DFT results

Crystal; Symmetry; Theory; Computed energy gap [eV]
NiPtF6; R-3; r²SCAN+U; 2.8
monoclinic MoSCl3; C2/c, no. 15; r²SCAN+U+rVV10; 2.2